Relaxed structures from a DFT study of interstitial Be at the Ga core of the 90° Shockley partial in GaAs (F-43m)

They can include metastable forms and reference structures, such as a clean host or a free molecule. Learned potentials proposed many of the starting structures, and made any amorphous part.

The defect in the dipole's cell (As288BeGa288, charge +2), relaxed in r2SCAN:
577
Lattice="19.6274 -19.6999 0.0151 21.968 19.6999 -0.0305 0 0 16.0337" pbc="T T T"
As 15.678 -13.529 0.01
As 22.618 -13.538 0.006
Ga 17.999 -12.708 0.01
As 10.98 -10.25 0.022
As 17.968 -10.248 0.007
Ga 20.287 -9.433 0.005
As 20.325 -6.975 0.005
As 27.201 -6.991 -0.003
Ga 22.642 -6.153 0.001
Ga 29.504 -6.2 0.017
Ga 8.591 -6.127 0.015
Ga 15.703 -6.143 0.002
As 8.495 -3.668 0.013
As 22.767 -3.693 -0.001
As 29.562 -3.744 0.011
Ga 3.801 -2.87 0.011
Ga 18.198 -2.87 0
As 18.55 -0.426 -0.007
Ga 1.094 0.417 0.018
Ga 7.889 0.39 0.047
As 35.445 2.827 0.003
As 21.146 2.872 -0.005
Ga 23.479 3.71 -0.006
Ga 37.755 3.713 -0.013
As 30.603 6.106 0.03
As 16.722 6.196 -0.001
As 23.586 6.163 -0.003
Ga 19.019 7 -0.006
Ga 25.917 6.976 0.001
Ga 32.94 6.958 0
As 12.134 9.417 -0.015
As 19.028 9.442 0
As 25.948 9.436 -0.002
Ga 14.433 10.21 0.023
Ga 21.326 10.267 -0.008
Ga 28.273 10.257 0.01
As 21.28 12.721 -0.011
As 28.243 12.722 -0.007
Ga 16.689 13.466 -0.011
Ga 23.582 13.542 -0.014
As 23.468 15.997 -0.023
Ga 18.847 16.8 -0.021
As 3.436 -0.419 0.072
Ga 30.589 3.62 0.085
As 14.404 12.645 0.067
Ga 31.872 -3.016 0.215
Ga 13.966 0.628 0.222
As 32.43 -0.627 0.724
Ga 11.7 0.58 1.16
As 34.722 -0.617 1.74
As 12.234 -3.536 1.864
As 28.793 -0.477 1.947
Ga 24.337 0.426 1.93
As 11.009 2.927 1.916
Ga 13.254 3.875 1.925
Ga 8.686 7.021 1.936
As 16.979 -16.814 2.011
Ga 19.282 -15.982 2.014
As 19.167 -13.531 2.011
As 26.037 -13.504 1.989
Ga 14.471 -12.743 2.016
Ga 21.469 -12.711 2.008
As 14.466 -10.259 2.01
As 21.437 -10.258 2.006
As 28.305 -10.254 1.986
Ga 30.614 -9.503 1.998
Ga 9.818 -9.393 2.031
Ga 16.801 -9.434 2.014
Ga 23.737 -9.431 2.005
As 30.605 -7.079 2.007
As 16.842 -6.964 2.018
As 23.769 -6.981 2.004
As 9.826 -6.896 2.017
Ga 19.18 -6.155 2.011
Ga 26.073 -6.175 1.999
Ga 12.171 -6.043 1.956
As 5.013 -3.677 2.025
As 19.312 -3.694 2.014
As 26.168 -3.72 1.996
Ga 35.105 -3.035 2.007
Ga 21.65 -2.859 2
Ga 28.471 -2.933 2.011
Ga 7.328 -2.809 2.05
Ga 14.695 -2.818 1.981
As 15.241 -0.403 2.03
As 21.982 -0.412 1.982
Ga 17.536 0.409 2.026
Ga 39.266 0.433 1.97
As 4.225 2.871 1.998
As 17.721 2.866 1.993
As 24.642 2.873 1.986
Ga 34.156 3.574 2.008
Ga 20.033 3.706 2.005
Ga 27.015 3.671 1.996
Ga 6.468 3.761 1.956
As 27.092 6.139 1.999
As 34.102 6.075 1.995
As 20.133 6.157 2
As 13.282 6.274 1.998
Ga 29.44 6.943 2.041
Ga 15.595 7.002 2
Ga 22.445 6.99 2.002
As 15.587 9.43 2.024
As 22.474 9.446 2
As 29.464 9.432 2.014
Ga 17.879 10.247 2.005
Ga 24.789 10.269 2
As 17.833 12.691 2.006
As 24.758 12.73 1.995
Ga 20.118 13.525 1.995
Ga 27.074 13.562 1.999
As 20.002 15.978 1.983
Ga 22.28 16.816 1.979
As 21.952 19.273 1.983
Ga 32.891 -6.301 2.114
Ga 4.619 0.423 2.061
As 31.71 2.772 2.137
As 32.854 -3.872 2.239
As 7.006 -0.356 2.181
Ga 31.036 0.397 2.454
As 11.797 -0.324 3.572
Ga 11.133 -2.827 3.941
As 38.072 -0.429 3.913
Ga 27.65 0.405 3.901
Ga 35.689 0.416 3.878
Be 11.814 1.971 3.892
Ga 9.785 3.879 3.94
As 9.848 6.28 3.941
As 20.433 -16.823 4.017
Ga 22.719 -15.99 4.02
As 15.675 -13.541 4.015
As 22.612 -13.542 4.014
Ga 17.997 -12.717 4.014
Ga 24.897 -12.715 4.007
As 10.982 -10.262 4.027
As 17.971 -10.258 4.013
As 24.862 -10.273 4.007
Ga 27.155 -9.476 3.996
Ga 13.303 -9.391 4.006
Ga 20.289 -9.441 4.011
As 20.328 -6.984 4.009
As 27.158 -7.046 4.004
As 13.324 -6.896 3.985
Ga 29.466 -6.334 4.01
Ga 22.641 -6.155 4.006
Ga 15.684 -6.116 4.02
Ga 8.667 -6.025 4.03
As 29.46 -3.92 4
As 36.235 -3.767 4.031
As 22.764 -3.7 4.002
As 15.787 -3.645 4.029
As 8.662 -3.501 4.036
Ga 3.775 -2.882 4.019
Ga 18.174 -2.854 4.016
Ga 25.078 -2.877 3.997
As 3.433 -0.426 4.017
As 25.352 -0.425 3.971
Ga 1.114 0.422 3.994
Ga 14.136 0.35 4.041
Ga 20.89 0.421 4.02
As 28.152 2.828 4.024
As 14.249 2.869 3.959
As 21.162 2.872 4.002
As 35.415 2.858 3.996
As 7.556 2.981 3.985
Ga 16.629 3.695 3.997
Ga 23.497 3.705 3.994
Ga 37.752 3.701 3.978
As 16.677 6.143 4.01
As 23.601 6.165 3.999
Ga 32.942 6.943 4.008
Ga 12.148 7.04 4.002
Ga 18.992 6.962 4.004
Ga 25.932 6.987 4.001
As 19.011 9.413 4.006
As 12.131 9.457 4.009
As 25.97 9.457 4
Ga 14.445 10.202 4.037
Ga 21.311 10.249 4.004
Ga 28.302 10.295 4.01
As 21.269 12.704 3.999
As 28.299 12.782 4
Ga 16.69 13.484 4.018
Ga 23.57 13.529 3.996
As 23.449 15.984 3.986
Ga 18.849 16.819 3.98
As 18.538 -0.411 4.073
Ga 30.573 3.611 4.132
As 30.598 6.098 4.073
As 14.423 12.627 4.078
Ga 31.669 -3.044 4.243
Ga 8.006 0.584 4.259
As 31.155 -0.64 4.771
Ga 10.204 0.495 5.365
As 28.853 -0.625 5.761
As 34.776 -0.48 5.926
Ga 39.243 0.421 5.927
As 10.949 2.899 5.869
As 16.957 -16.823 6.016
Ga 19.267 -15.994 6.02
As 19.157 -13.539 6.022
As 26.037 -13.502 6.023
Ga 14.508 -12.701 6.019
Ga 21.462 -12.72 6.021
As 21.429 -10.266 6.018
As 28.307 -10.252 6.003
As 14.484 -10.232 6.006
Ga 30.609 -9.477 6.032
Ga 9.817 -9.401 6.031
Ga 16.816 -9.425 6.015
Ga 23.728 -9.442 6.011
As 30.603 -7.051 6.038
As 16.855 -6.964 6.01
As 23.755 -6.995 6.013
As 9.825 -6.905 6.032
Ga 19.19 -6.155 6.013
Ga 26.059 -6.205 6.011
Ga 12.171 -6.063 6.007
As 26.128 -3.76 6.01
As 4.987 -3.706 6.017
As 19.322 -3.699 6.009
As 12.232 -3.559 6.019
Ga 28.426 -3.028 5.985
Ga 21.659 -2.866 6.008
Ga 35.078 -2.943 6.017
Ga 7.286 -2.822 6.03
As 21.996 -0.419 6.016
Ga 24.315 0.437 5.996
As 4.225 2.877 6.011
As 17.696 2.859 6.015
As 24.625 2.882 6.007
Ga 20.024 3.693 5.999
Ga 26.982 3.699 6.001
Ga 34.235 3.691 6.038
Ga 6.48 3.764 6.018
Ga 13.264 3.762 6.013
As 20.127 6.148 6.008
As 13.261 6.191 5.993
As 27.08 6.159 6.013
As 34.155 6.154 6.011
Ga 8.69 7.017 5.97
Ga 15.571 6.971 6.024
Ga 22.442 6.977 6.003
Ga 29.423 6.97 6.049
As 15.577 9.407 6.038
As 22.47 9.434 6.006
As 29.457 9.448 6.023
Ga 17.875 10.225 6.012
Ga 24.786 10.255 6.005
As 17.839 12.668 6.009
As 24.748 12.714 5.999
Ga 20.117 13.53 6.001
Ga 27.062 13.539 6
As 20.002 15.987 5.988
Ga 22.283 16.825 5.99
As 21.968 19.285 5.964
Ga 32.899 -6.289 6.093
Ga 14.655 -2.792 6.055
As 6.733 -0.408 6.096
Ga 4.449 0.415 6.055
Ga 17.35 0.413 6.069
As 32.867 -3.857 6.173
As 14.951 -0.339 6.208
As 31.91 2.824 6.151
Ga 32.551 0.442 6.46
As 10.191 -0.412 7.673
Ga 10.811 -2.81 7.931
As 25.513 -0.424 7.937
Ga 27.905 0.417 7.896
Ga 35.928 0.392 7.882
As 9.851 6.206 7.949
As 20.428 -16.824 8.026
Ga 22.715 -15.992 8.028
As 15.678 -13.529 8.028
As 22.619 -13.538 8.024
Ga 17.999 -12.708 8.029
Ga 24.896 -12.677 8.019
As 10.98 -10.253 8.039
As 17.968 -10.248 8.025
As 24.876 -10.236 8.016
Ga 13.312 -9.417 8.014
Ga 20.287 -9.434 8.023
Ga 27.178 -9.435 8.009
As 20.325 -6.975 8.023
As 27.201 -6.991 8.017
As 13.353 -6.94 7.992
Ga 22.642 -6.153 8.019
Ga 29.504 -6.2 8.036
Ga 8.59 -6.129 8.038
Ga 15.704 -6.145 8.017
As 36.226 -3.794 8.004
As 8.495 -3.669 8.039
As 15.835 -3.686 8.014
As 22.767 -3.694 8.017
As 29.562 -3.744 8.028
Ga 3.8 -2.869 8.034
Ga 18.198 -2.871 8.016
Ga 25.087 -2.865 8.01
As 18.546 -0.427 8.018
As 38.223 -0.436 7.965
Ga 1.094 0.417 8.036
Ga 20.867 0.422 7.998
As 35.445 2.827 8.02
As 7.618 2.868 7.989
As 21.143 2.871 8.009
As 28.188 2.856 7.982
As 14.371 2.992 8.024
Ga 23.478 3.709 8.007
Ga 37.755 3.713 8.005
Ga 9.836 3.782 7.998
Ga 16.654 3.762 8.02
As 30.603 6.105 8.047
As 16.718 6.191 8.025
As 23.585 6.162 8.013
Ga 12.146 6.994 8.005
Ga 19.015 6.996 8.015
Ga 25.916 6.975 8.018
Ga 32.939 6.957 8.017
As 12.134 9.417 8.004
As 19.026 9.44 8.019
As 25.948 9.436 8.015
Ga 14.433 10.21 8.044
Ga 21.325 10.266 8.01
Ga 28.273 10.256 8.028
As 21.28 12.719 8.007
As 28.243 12.721 8.012
Ga 16.689 13.465 8.007
Ga 23.582 13.542 8.005
As 23.467 15.997 7.995
Ga 18.847 16.8 7.996
As 3.438 -0.418 8.094
Ga 7.892 0.388 8.076
Ga 30.589 3.619 8.101
As 14.404 12.645 8.085
Ga 31.872 -3.016 8.232
Ga 13.895 0.61 8.288
As 32.429 -0.627 8.741
Ga 11.661 0.596 9.327
As 34.722 -0.617 9.758
As 12.242 -3.576 9.877
Ga 24.336 0.426 9.946
As 10.989 2.914 9.925
As 16.981 -16.813 10.028
Ga 19.284 -15.982 10.032
As 19.168 -13.531 10.029
As 26.044 -13.506 10.003
Ga 14.47 -12.742 10.033
Ga 21.471 -12.712 10.027
As 14.465 -10.259 10.026
As 21.438 -10.259 10.024
As 28.309 -10.265 10.002
Ga 30.615 -9.504 10.019
Ga 9.816 -9.395 10.047
Ga 16.8 -9.433 10.031
Ga 23.738 -9.433 10.024
As 30.606 -7.08 10.024
As 16.84 -6.964 10.035
As 23.769 -6.982 10.022
As 9.826 -6.901 10.035
Ga 19.178 -6.154 10.028
Ga 26.074 -6.177 10.019
Ga 12.175 -6.061 9.964
As 5.018 -3.674 10.044
As 19.309 -3.693 10.033
As 26.168 -3.721 10.015
Ga 35.105 -3.036 10.024
Ga 21.648 -2.859 10.017
Ga 28.471 -2.933 10.029
Ga 14.687 -2.813 9.996
As 28.793 -0.477 9.964
As 21.981 -0.411 9.998
Ga 17.513 0.413 10.045
Ga 39.267 0.433 9.987
As 4.237 2.871 10.013
As 17.724 2.87 10.019
As 24.64 2.873 10.001
Ga 34.155 3.575 10.025
Ga 20.029 3.703 10.018
Ga 27.013 3.67 10.012
Ga 6.486 3.758 9.98
Ga 13.223 3.832 9.994
As 27.091 6.139 10.016
As 34.101 6.075 10.012
As 13.278 6.244 10.021
As 20.134 6.156 10.019
Ga 8.7 7.005 9.964
Ga 15.584 6.994 10.029
Ga 22.443 6.989 10.018
As 15.585 9.424 10.042
As 22.474 9.446 10.017
As 29.463 9.429 10.031
Ga 17.876 10.245 10.024
Ga 24.789 10.27 10.018
As 17.832 12.69 10.023
As 24.759 12.731 10.012
Ga 20.117 13.525 10.012
Ga 27.075 13.564 10.019
As 20.001 15.977 10
Ga 22.28 16.817 9.998
As 21.953 19.273 10.001
Ga 32.891 -6.301 10.132
Ga 7.336 -2.802 10.086
As 15.222 -0.403 10.071
Ga 4.634 0.422 10.08
Ga 29.438 6.942 10.057
As 7.019 -0.347 10.216
As 31.709 2.772 10.154
As 32.854 -3.872 10.256
Ga 31.036 0.397 10.471
As 11.766 -0.373 11.648
Ga 11.18 -2.762 11.932
As 38.072 -0.429 11.93
Ga 27.649 0.405 11.918
Ga 35.689 0.416 11.895
As 20.439 -16.823 12.033
Ga 22.729 -15.992 12.036
As 15.674 -13.538 12.033
As 22.618 -13.544 12.03
Ga 17.996 -12.716 12.031
Ga 24.905 -12.72 12.024
As 10.981 -10.263 12.044
As 17.969 -10.257 12.03
As 24.865 -10.277 12.024
Ga 27.161 -9.487 12.015
Ga 13.303 -9.39 12.024
Ga 20.288 -9.44 12.028
As 27.16 -7.053 12.022
As 20.327 -6.983 12.027
As 13.323 -6.899 12.003
Ga 29.466 -6.334 12.027
Ga 22.64 -6.155 12.023
Ga 15.68 -6.113 12.037
Ga 8.669 -6.01 12.045
As 29.46 -3.92 12.017
As 36.235 -3.767 12.048
As 22.762 -3.7 12.018
As 15.781 -3.645 12.045
As 8.695 -3.498 12.049
Ga 3.777 -2.88 12.035
Ga 18.166 -2.851 12.033
Ga 25.077 -2.877 12.014
As 3.436 -0.424 12.033
As 25.351 -0.424 11.988
Ga 1.119 0.422 12.01
Ga 20.887 0.422 12.034
As 28.15 2.828 12.04
As 14.295 2.87 11.972
As 21.163 2.873 12.016
As 35.415 2.859 12.012
As 7.574 2.994 12.005
Ga 16.592 3.691 12.015
Ga 23.495 3.705 12.01
Ga 37.752 3.703 11.995
Ga 9.851 3.806 11.954
As 16.69 6.142 12.027
As 9.852 6.231 11.959
As 23.601 6.165 12.015
Ga 32.941 6.943 12.025
Ga 12.139 7.027 12.018
Ga 18.991 6.967 12.021
Ga 25.931 6.988 12.017
As 12.131 9.449 12.025
As 19.015 9.416 12.022
As 25.971 9.457 12.017
Ga 21.313 10.253 12.021
Ga 28.301 10.298 12.027
As 21.271 12.707 12.016
As 28.304 12.783 12.016
Ga 16.689 13.484 12.035
Ga 23.572 13.531 12.013
As 23.451 15.985 12.003
Ga 18.849 16.82 11.996
As 18.538 -0.408 12.084
Ga 14.062 0.398 12.052
Ga 30.571 3.611 12.149
As 30.597 6.097 12.09
Ga 14.442 10.2 12.054
As 14.423 12.625 12.095
Ga 31.669 -3.045 12.26
Ga 8.053 0.603 12.295
As 31.154 -0.641 12.788
Ga 10.294 0.586 13.314
As 28.852 -0.625 13.778
As 34.776 -0.48 13.943
Ga 39.244 0.422 13.943
As 10.959 2.9 13.927
As 16.958 -16.822 14.032
Ga 19.269 -15.994 14.035
As 19.158 -13.539 14.038
As 26.043 -13.504 14.043
Ga 14.506 -12.698 14.038
Ga 21.464 -12.721 14.035
As 21.429 -10.267 14.034
As 28.312 -10.268 14.022
As 14.482 -10.227 14.027
Ga 30.609 -9.479 14.044
Ga 9.816 -9.398 14.047
Ga 16.814 -9.423 14.033
Ga 23.73 -9.444 14.026
As 16.853 -6.962 14.027
As 23.755 -6.996 14.029
As 9.826 -6.904 14.045
Ga 19.187 -6.153 14.03
Ga 26.059 -6.206 14.025
Ga 12.171 -6.058 14.025
As 26.128 -3.761 14.025
As 4.993 -3.704 14.03
As 19.319 -3.697 14.024
As 12.228 -3.567 14.024
Ga 28.426 -3.028 14.002
Ga 21.657 -2.864 14.025
Ga 35.078 -2.943 14.034
Ga 7.296 -2.819 14.026
As 21.996 -0.418 14.031
Ga 24.314 0.438 14.012
As 4.231 2.876 14.03
As 17.71 2.867 14.02
As 24.623 2.883 14.024
Ga 13.24 3.731 13.974
Ga 20.029 3.693 14.017
Ga 26.98 3.699 14.018
Ga 6.488 3.761 14.027
As 20.131 6.15 14.023
As 13.265 6.171 14.003
As 27.08 6.159 14.03
As 34.154 6.154 14.028
Ga 8.707 6.995 13.98
Ga 15.566 6.969 14.028
Ga 22.444 6.979 14.019
As 22.472 9.436 14.022
As 29.457 9.448 14.039
Ga 17.874 10.225 14.026
Ga 24.787 10.256 14.021
As 17.84 12.669 14.026
As 24.75 12.715 14.015
Ga 20.117 13.53 14.018
Ga 27.064 13.542 14.013
As 20.003 15.987 14.005
Ga 22.283 16.826 14.005
As 21.969 19.285 13.979
As 30.603 -7.053 14.054
Ga 32.899 -6.29 14.108
Ga 14.642 -2.791 14.071
As 6.739 -0.407 14.101
Ga 4.458 0.413 14.069
Ga 17.355 0.422 14.077
Ga 34.235 3.692 14.054
Ga 29.423 6.971 14.065
As 15.578 9.406 14.053
As 32.867 -3.858 14.189
As 14.963 -0.34 14.187
As 31.909 2.824 14.168
Ga 32.55 0.442 14.477
As 10.168 -0.407 15.62
Ga 10.804 -2.791 15.924
Ga 27.905 0.418 15.913
Ga 35.928 0.392 15.898
Ga 9.822 3.776 15.889
As 20.426 -16.825 16.042
Ga 22.713 -15.992 16.04
Ga 24.896 -12.677 16.03
As 24.876 -10.236 16.032
Ga 13.31 -9.41 16.037
Ga 27.178 -9.436 16.019
As 13.349 -6.929 16.016
As 36.226 -3.794 16.021
As 15.833 -3.684 16.028
Ga 25.087 -2.865 16.025
As 25.512 -0.423 15.953
As 38.223 -0.436 15.981
Ga 20.871 0.423 16.015
As 7.609 2.866 16.022
As 28.188 2.857 15.998
As 14.385 3.011 16.005
Ga 16.669 3.768 16.019
As 9.852 6.199 15.99
Ga 12.147 6.993 15.997
